DFT results

Task: estimate the HSE06 result for BaYCuTe3 [Cmcm].
Answer: calculated E_gap 1.24 eV

Task: estimate the HSE06 result for ordered inverse spinel Zn₂SnO₄ [P4₁22].
Answer: calculated E_gap 3.29 eV